Calculations on AlAgF6 (space group R-3, no. 148) with DFT-r2SCAN yield a ΔE_f of -2.37 eV/atom.